Calculated properties

Task: estimate the HSE06 on r²SCAN+rVV10 geometries result for a free-standing Hf0.5Zr0.5O2 slab (parent phase: antipolar orthorhombic Pbca, orientation: (100), cation layers: 4) (hkl relative to a 10.0 Å × 5.2 Å × 5.1 Å cell, alternating Hf and Zr cation planes, unpassivated) (remark: this method missed its lab check; the k-mesh can miss a band edge).
Answer: mean bulk-based ionization potential (IP) of the top and bottom surfaces 8.59 eV